First-principles data

formula; space group; system; functional; interatomic distance of the most elongated Ti-N neighbor pair at 0% strain in compression [angstrom]; interatomic distance of the most elongated Ti-N neighbor pair at 0.8% strain in compression [angstrom]; interatomic distance of the most elongated Ti-N neighbor pair at 2% strain in compression [angstrom]; interatomic distance of the most elongated Ti-N neighbor pair at 4% strain in compression [angstrom]; interatomic distance of the most elongated Ti-N neighbor pair at 6% strain in compression [angstrom]; interatomic distance of the most elongated Ti-N neighbor pair at 8% strain in compression [angstrom]
titanium mononitride (TiN); Fm-3m, No. 225; compression ∥ [110], all other σij = 0; r²SCAN; 2.116; 2.118; 2.121; 2.126; 2.131; 2.135